When GePtTa in P21/m, no. 11 is calculated with PBEsol, the compression modulus is 200 GPa. When MoNb8Rh7 in Fmmm, no. 69 (pair in the close arrangement) is calculated with HISS (remark: doubtful: it includes the strain energy of another functional's geometry), the pair interaction energy (negative = attractive) is -0.430 eV. When Hf2VC3 in P-3m1 is calculated with r²SCAN, the formation energy is -0.91 eV per atom. We ran HSE06 on Sb on the Se site (site 3 of 8) in ordered Hg0.125Zn0.875Se in Pm, no. 6 (1/16 substitution) (remark: doubtful: a missing or small moment may come from starting with too little spin, or none) and found that its theoretical maximum bandgap in the neighbourhood of the Fermi energy is 0.838 eV, its net spin magnetic moment per cell is 0.000 μ_B and its largest local magnetic moment (spin contribution) is 0.000 μ_B. When Cl2I2MgRb2 in I4/mmm, no. 139 is calculated with mBEEF, the mh* (harmonic average over directions) is 1.327 m₀. We ran PBEsol on Mg3Au2In3Ge in Cm and found that its formation energy is -0.25 eV per atom. We ran r2SCAN+SOC on a neutral Cu vacancy (site 1 of 2) in Al2Cu2PtRhTi2 in P-4m2, no. 115 (32-atom cell, chemical potentials of the pure elements) and found that its formation energy is 0.40 eV. When Ag9GaSn17 in I4mm, no. 107 is calculated with r2SCAN+SOC, the DOS within ~0.4 eV of EF is 0.368 states/eV per atom. We ran BEEF-vdW on Br6LaPu in P-3, no. 147 (remark: doubtful: it includes the strain energy of another functional's geometry) and found that its energy of mixing ΔE_mix (reference states: PuBr3 and LaBr3, both in space group P63/m) is 5.417 meV/atom. When Mn3Al10 in P63/mmc is calculated with MACE-MPA-0 (machine-learned potential), the formation energy is -0.26 eV per atom. We ran TPSS on CaCu2O4 in Pmna, no. 53 (remark: doubtful: it includes the strain energy of another functional's geometry) and found that its formation energy is -1.24 eV per atom. When Al2CoPt in P4/mmm, no. 123 is calculated with MS1 (remark: doubtful: the cell and its end members may not have kept one structure), the energy of mixing ΔE_mix (reference states: CoAl and PtAl, both in space group Pm-3m) is -0.375 meV/atom. When Ga on the Zn site in RhRuSnZn in F-43m, no. 216 (1/8 substitution) is calculated with r2SCAN+D3(BJ) (remark: doubtful: it includes the strain energy of another functional's geometry), the energy of substitution is -0.45 eV. When VTe5 in Cmcm is calculated with r2SCAN+D3(BJ) (remark: doubtful), the spin polarization P close to the Fermi level is 47.09 %. We ran r2SCAN+D3(BJ)-ATM+SOC on S on the Se site in ordered YTe0.5Se0.5 in P63/mmc, no. 194 (1/8 substitution) (remark: doubtful: it includes the strain energy of another functional's geometry) and found that its energy of substitution is -0.65 eV. When the Na2O2Sr(11-20) surface in P-3m1, no. 164 (thickness t = 5.6 Å) is calculated with TM, the electron affinity is 2.11 eV. We ran r2SCAN+rVV10 on the CuNi2Ti(110) surface in P4/mmm, no. 123 (thickness t = 4.3 Å) and found that its work function φ is 4.59 eV. When Ge2Ni2PtRh in P4mm, no. 99 is calculated with LDA, the DOS within ~0.4 eV of EF is 0.498 states/eV per atom. We ran r²SCAN on Al on the Zn site in AgY5Zn2 in Fmmm, no. 69 (1/8 substitution) and found that its DOS within ~0.4 eV of EF is 1.034 states/eV per atom. We ran SevenNet-l3i5 (machine-learned potential) on Si substituting for Al (site 1 of 5) in ScAl5N6 in P3m1 (1 in 20) and found that its energy of substitution is 0.56 eV. We ran r²SCAN on a neutral Cd vacancy (site 4 of 6) in Cd6MgSe6Te in R3m, no. 160 (supercell size: 42 atoms) and found that its avg. 1NN radial relaxation around the defect (+ outward, − inward) is -0.152 Å and its largest displacement magnitude among host-lattice atoms is 0.216 Å. When a neutral Si vacancy (site 2 of 11) in Ge3Si11 in Cm, no. 8 (supercell size: 28 atoms) is calculated with HSE06, the theoretical HOMO-LUMO energy gap ΔEHL is 0.000 eV. We ran TM on P on the Be site in B3 BeSe (1/27 substitution) (remark: doubtful: it includes the strain energy of another functional's geometry) and found that its energy of substitution is 5.16 eV. When the AsBa2GeN(010) surface in P21/m, no. 11 (thickness t = 10.4 Å) is calculated with PBEsol, the theoretical minimum direct band gap is 0.286 eV.